Ti4C2SbTe (P-6m2) by PET-OMat-S (machine-learned potential) → V/N 15.1 Å^3/atom
monoclinic TiHfMoSi6 (P2, monoclinic) by PBEsol → room-temperature resistivity 17.7 μΩ-cm